Computed values

formula & symmetry & system & method & remark & semilocal ionisation energy [eV] & semilocal electron affinity [eV] \\
\hline
Rb₄BaSrTh₂O₈ & C2/m & (221) face & r2SCAN meta-GGA & - & 3.36 & -0.05 \\
ScAl₃O₆ & Pna2₁ & (100) face & r2SCAN meta-GGA & - & 7.74 & 2.13 \\
PbUO₄ & Pbcm & (100) face & r²SCAN+rVV10 & - & 4.79 & 3.12 \\
(H₃O)Ti₂O₃(HF)F₃·2H₂O & P2₁ & (001) face & r²SCAN+rVV10 & from the mean of two faces 2.5 eV apart & 8.83 & 6.38 \\
TlGaO₂(OH)₂ & P2₁/c & (001) face & r²SCAN+rVV10 & - & 7.19 & 5.44 \\
CuAlF₆ & R3̄ & (011̄2) face & r²SCAN+rVV10 & - & 11.28 & 9.27 \\
Li₄BiTa₂SbO₁₂ & Pc & (010) face & r²SCAN+rVV10 & a learned potential puts a cut that couldn't be used 0.31 J/m² lower & 7.99 & 6.18 \\
Ba₂(PO₄)I & Pbcm & (010) face & r²SCAN+rVV10 & - & 6.21 & 1.53 \\
NaSi3BO8 & P-1 & (001) surface & r²SCAN+rVV10 & - & 8.41 & 2.41 \\
TlGeAsO₆ & P312 & (112̄2) face & r²SCAN+rVV10 & about 0.8 eV more on a face of like energy & 7.58 & 6.19 \\
K₂Na₄Ba₃O₆ & P3̄m1 & (0001) face & r²SCAN+rVV10 & - & 1.34 & -1.55 \\
LiBC & P63/mmc & (11-20) surface & r²SCAN+rVV10 & about 0.9 eV more on a face of like energy & 3.90 & 2.83 \\
CdAs₂ & I4₁22 & (100) face, against: TiO2 & r²SCAN+rVV10 & - & 5.35 & 4.73 \\
RbNa2Sc2InO6 & P63/mmc & (0001) surface & r2SCAN meta-GGA & - & 1.18 & -2.13 \\
BeCO₃ & P4₁22 & (114) face & r²SCAN+rVV10 & - & 9.60 & 2.77 \\
hexagonal La₂O₂S & - & (011̄1) face & r2SCAN meta-GGA & - & 5.26 & 1.88 \\
LiNbMoO₆ & P4̄2₁m & (001) face & r²SCAN+rVV10 & - & 6.47 & 4.01 \\
LiBiF₆ & P1̄ & (001) face & r²SCAN+rVV10 & - & 11.10 & 8.43 \\
MoB₆O₁₂ & R3̄ & (31̄2̄1) face & r²SCAN+rVV10 & a learned potential puts a cut that couldn't be used 0.11 J/m² lower & 8.13 & 5.10 \\
SrCaSiO4 & P21/c & (001) surface & r²SCAN+rVV10 & about 1.5 eV more on a face of like energy & 4.94 & -0.55 \\
CsLaO₂ & P6₃/mmc & (0001) face & r²SCAN+rVV10 & - & 2.17 & -1.15 \\
RbCuBeTe₂ & I4̄m2 & (116) face & r²SCAN+rVV10 & a learned potential puts a cut that couldn't be used 0.06 J/m² lower; the crystal distorts in a learned potential & 3.91 & 2.29 \\
RbLi₂Sc₃O₆ & P6₃/mmc & (0001) face & r²SCAN+rVV10 & - & 1.15 & -2.93 \\
V₂W₂MoO₁₄ & P1 & (001) face & r²SCAN+rVV10 & - & 9.05 & 7.01 \\
ZnGaIO6 & P42nm & (110) surface, against: GaN & r²SCAN+rVV10 & - & 8.80 & 7.41 \\
Cs₂K₂MgIn₂As₄ & Pccm & (100) face & r²SCAN+rVV10 & - & 2.47 & 1.29 \\
Ba₂BeSiO₂N₂ & C2/m & (100) face & r²SCAN+rVV10 & - & 1.46 & -1.86 \\
Ac₂GaN₃ & Cmc2₁ & (100) face, atoms: as cut & r²SCAN+rVV10 & - & 2.29 & 1.64 \\
RaSn₂O₅ & P1̄ & (001) face & r2SCAN meta-GGA & - & 3.75 & 1.12 \\
Sc₄Cr₅MoO₂₄ & Cmm2 & (010) face & r²SCAN+rVV10 & - & 9.00 & 6.90 \\
defect chalcopyrite ZnIn₂Te₄ & - & (110) face & r²SCAN+rVV10 & - & 6.06 & 4.69 \\
ZnMnF₆ & R3̄ & (011̄2) face & r²SCAN+rVV10 & - & 9.76 & 6.74 \\